First-principles data

With HSEsol, we obtain for rhombohedral copper scandium aluminum oxide Cu7ScAl6O14 (space group R-3) a magnetic moment of 0.00 μB per atom.